DFT results

[r²SCAN+U] FeO in C2/c: calculated Eg^dir = 1.56 eV
[HSEsol] Ba3Ge7S17 in P1: enthalpy of formation = -0.9 eV/atom
[r²SCAN+U] Ba3Gd2WO9 in P-3m1: enthalpy of formation = -3.2 eV/atom
[r²SCAN+U] Ca4CoO5 in R-3m: E_compound − E_competing phases = 30 meV/atom
[DFT-r2SCAN] CsRbO in Pnma: net magnetization = 0.0 μ_B/atom
[r²SCAN+rVV10] Y(OH)2F in Pmmn: theoretical density = 3.99 g/cc, E_compound − E_competing phases = 29 meV/atom, E_coh = 5.27 eV/atom
[DFT-HSE06] RbNaO in P4/nmm: enthalpy of formation = -1.0 eV/atom
[DFT-PBE] Sr2CoO3Cl in P4/nmm: theoretical density = 4.68 g/cc, E_compound − E_competing phases = 26 meV/atom, E_coh = 4.83 eV/atom, density of states at the Fermi level = 0.31 per eV per atom
[r²SCAN+D4] BiCdO2Br in Cmcm: theoretical density = 7.54 g/cc
[DFT-r2SCAN] NaPt4As2 in Cmmm: enthalpy of formation = -0.4 eV/atom
[r²SCAN+U] Co2TeO6 in P21212, no spin: theoretical density = 6.60 g/cc
[DFT-r2SCAN] Hf2Ni in I4/mcm: net magnetization = 0.0 μ_B/atom